Calculated properties

[rev-vdW-DF2] LiO2I (Cmcm): modulus of rigidity (Hill average) = 19.76 GPa, Hill-averaged Young's modulus = 49.80 GPa, Poisson's ratio (Hill) = 0.260
[r2SCAN meta-GGA] Pd7Hg (Fm-3m): modulus of rigidity (Hill average) = 43.13 GPa, Hill-averaged Young's modulus = 119.3 GPa, second-order elastic constant C11 = 203.0 GPa, second-order elastic constant C12 = 154.8 GPa, second-order elastic constant C44 = 63.61 GPa, Poisson's ratio (Hill) = 0.384
[SevenNet-0 (machine-learned potential)] AuCu₂GeTe₄ (Aem2): modulus of rigidity (Hill average) = 6.58 GPa, Hill-averaged Young's modulus = 18.94 GPa, frequency of the highest optical mode at Γ in the computed cell = 183.8 cm^-1, relative energy E_rel (reference: I4̄2m ordering) = 6.353 meV atom⁻¹, Poisson's ratio (Hill) = 0.439, longitudinal sound speed in the polycrystalline material = 3.009 km/s
[BEEF-vdW] CdO₆SeSr₂ (Fm3̄m): modulus of rigidity (Hill average) = 49.31 GPa, Hill-averaged Young's modulus = 129.0 GPa, second-order elastic constant C11 = 207.5 GPa, second-order elastic constant C12 = 64.69 GPa, second-order elastic constant C44 = 38.34 GPa, Poisson's ratio (Hill) = 0.308
[MACE-MPA-0 (machine-learned potential)] MnFePtPd (Imm2): modulus of rigidity (Hill average) = 70.93 GPa, Hill-averaged Young's modulus = 185.3 GPa, frequency of the highest optical mode at Γ in the computed cell = 221.9 cm^-1, Poisson's ratio (Hill) = 0.306, longitudinal sound speed in the polycrystalline material = 4.631 km/s, transverse elastic wave velocity in the polycrystal = 2.448 km/s
[PET-OMat-S (machine-learned potential)] Co₃NiSi₄Y₂ (C222): modulus of rigidity (Hill average) = 82.86 GPa, Hill-averaged Young's modulus = 207.6 GPa, Poisson's ratio (Hill) = 0.253, longitudinal sound speed in the polycrystalline material = 6.501 km/s, transverse elastic wave velocity in the polycrystal = 3.739 km/s, Debye temperature from elastic constants = 504.3 K
[PET-MAD-S 1.6 (machine-learned potential)] TaV₆ (I4/mmm), keeping the TaNb₆ lattice: modulus of rigidity (Hill average) = 19.32 GPa, Hill-averaged Young's modulus = 52.67 GPa, second-order elastic constant C11 = 95.17 GPa, second-order elastic constant C12 = 50.25 GPa, second-order elastic constant C13 = 47.57 GPa, second-order elastic constant C33 = 96.05 GPa
[rVV10] C₄Cl₃CoGeO₄ (R3), keeping the C₄Cl₃CoO₄Si lattice: modulus of rigidity (Hill average) = 4.79 GPa, Hill-averaged Young's modulus = 12.74 GPa, second-order elastic constant C11 = 19.57 GPa, second-order elastic constant C12 = 11.54 GPa, second-order elastic constant C13 = 4.31 GPa
[PET-OMat-S (machine-learned potential)] Cl₆CsHgIn (P312): modulus of rigidity (Hill average) = 4.10 GPa, Hill-averaged Young's modulus = 11.18 GPa, second-order elastic constant C11 = 25.71 GPa, second-order elastic constant C12 = 16.01 GPa, second-order elastic constant C13 = 8.87 GPa, second-order elastic constant C33 = 13.52 GPa
[PET-OMAD-S (machine-learned potential)] ordered Sn₀.₅Ge₁.₅C₃ (I4̄m2): modulus of rigidity (Hill average) = 110.8 GPa, Hill-averaged Young's modulus = 274.7 GPa, second-order elastic constant C11 = 343.4 GPa, second-order elastic constant C12 = 27.94 GPa, second-order elastic constant C13 = 130.3 GPa, second-order elastic constant C33 = 340.0 GPa
[HSE06 hybrid DFT] SrLi2Cu (Cmcm): modulus of rigidity (Hill average) = 11.19 GPa, Hill-averaged Young's modulus = 28.30 GPa, Poisson's ratio (Hill) = 0.264, longitudinal sound speed in the polycrystalline material = 3.576 km/s, transverse elastic wave velocity in the polycrystal = 2.025 km/s, Debye temperature from elastic constants = 229.0 K
[PET-OMat-S (machine-learned potential)] FeLa₂P₃Rh₄ (P4̄m2): modulus of rigidity (Hill average) = 63.25 GPa, Hill-averaged Young's modulus = 165.9 GPa, second-order elastic constant C11 = 215.8 GPa, second-order elastic constant C12 = 107.0 GPa, second-order elastic constant C13 = 112.7 GPa, second-order elastic constant C33 = 228.2 GPa
[PET-OMAD-S (machine-learned potential)] ordered Zn₀.₅Mg₀.₅Se (Pmc2₁): modulus of rigidity (Hill average) = 17.96 GPa, Hill-averaged Young's modulus = 48.45 GPa, Poisson's ratio (Hill) = 0.349, longitudinal sound speed in the polycrystalline material = 4.274 km/s, transverse elastic wave velocity in the polycrystal = 2.058 km/s, Debye temperature from elastic constants = 238.0 K
[GFN1-xTB (tight binding)] Be₃HgSe₄ (P4̄3m): modulus of rigidity (Hill average) = 47.71 GPa, Hill-averaged Young's modulus = 117.7 GPa, second-order elastic constant C11 = 118.3 GPa, second-order elastic constant C12 = 51.51 GPa, second-order elastic constant C44 = 60.57 GPa, Poisson's ratio (Hill) = 0.234
[EAM (force field)] FePt6Ag (I4/mmm): modulus of rigidity (Hill average) = 76.33 GPa, Hill-averaged Young's modulus = 209.6 GPa, frequency of the highest optical mode at Γ in the computed cell = 207.0 cm^-1, Poisson's ratio (Hill) = 0.373, longitudinal sound speed in the polycrystalline material = 4.439 km/s, transverse elastic wave velocity in the polycrystal = 1.998 km/s
[PET-OMat-S (machine-learned potential)] BiC₂GaSc₄ (P6̄m2): modulus of rigidity (Hill average) = 57.79 GPa, Hill-averaged Young's modulus = 141.8 GPa, second-order elastic constant C11 = 184.4 GPa, second-order elastic constant C12 = 61.23 GPa, second-order elastic constant C13 = 29.79 GPa, second-order elastic constant C33 = 172.3 GPa
[MACE-MPA-0 (machine-learned potential)] Al₃Mg₃Ti₂ (Pmmm): modulus of rigidity (Hill average) = 53.26 GPa, Hill-averaged Young's modulus = 128.1 GPa, Poisson's ratio (Hill) = 0.203, longitudinal sound speed in the polycrystalline material = 6.972 km/s, transverse elastic wave velocity in the polycrystal = 4.258 km/s, Debye temperature from elastic constants = 537.8 K
[MACE-MPA-0 (machine-learned potential)] Al₂NiS₄ (C2/m): modulus of rigidity (Hill average) = 17.55 GPa, Hill-averaged Young's modulus = 48.90 GPa, Poisson's ratio (Hill) = 0.393, longitudinal sound speed in the polycrystalline material = 5.403 km/s, transverse elastic wave velocity in the polycrystal = 2.266 km/s, Debye temperature from elastic constants = 298.4 K
[PET-OMat-S (machine-learned potential)] Al₄SiSnTe₂ (I4̄): modulus of rigidity (Hill average) = 24.38 GPa, Hill-averaged Young's modulus = 62.17 GPa, second-order elastic constant C11 = 68.62 GPa, second-order elastic constant C12 = 35.19 GPa, second-order elastic constant C13 = 34.21 GPa, second-order elastic constant C33 = 69.78 GPa
[SevenNet-l3i5 (machine-learned potential)] Pb₄SSeTe₂ (P4/mmm): modulus of rigidity (Hill average) = 19.75 GPa, Hill-averaged Young's modulus = 50.82 GPa, second-order elastic constant C11 = 66.12 GPa, second-order elastic constant C12 = 41.11 GPa, second-order elastic constant C13 = 11.76 GPa, second-order elastic constant C33 = 95.37 GPa
[r2SCAN meta-GGA] Pt3Ag5 (Cmmm): modulus of rigidity (Hill average) = 36.61 GPa, Hill-averaged Young's modulus = 101.6 GPa, energy difference ΔE with respect to the R3̄m phase = 46.15 meV atom⁻¹, Poisson's ratio (Hill) = 0.388, longitudinal sound speed in the polycrystalline material = 3.754 km/s, transverse elastic wave velocity in the polycrystal = 1.605 km/s
[PET-OMat-S (machine-learned potential)] MnPd₁₁ (Immm) (remark: not the ground state): modulus of rigidity (Hill average) = 45.97 GPa, Hill-averaged Young's modulus = 124.0 GPa, Poisson's ratio (Hill) = 0.349, longitudinal sound speed in the polycrystalline material = 4.213 km/s, transverse elastic wave velocity in the polycrystal = 2.030 km/s, Debye temperature from elastic constants = 274.3 K
[MACE-MPA-0 (machine-learned potential)] Sc3CuGa3Ge2 (P-62m): modulus of rigidity (Hill average) = 46.34 GPa, Hill-averaged Young's modulus = 119.6 GPa, second-order elastic constant C11 = 138.4 GPa, second-order elastic constant C12 = 76.61 GPa, second-order elastic constant C13 = 63.45 GPa, second-order elastic constant C33 = 172.5 GPa
[PET-OMat-S (machine-learned potential)] GeMn₄SiTa₂ (P4/mmm): modulus of rigidity (Hill average) = 93.30 GPa, Hill-averaged Young's modulus = 245.4 GPa, second-order elastic constant C11 = 342.0 GPa, second-order elastic constant C12 = 165.7 GPa, second-order elastic constant C13 = 145.5 GPa, second-order elastic constant C33 = 399.2 GPa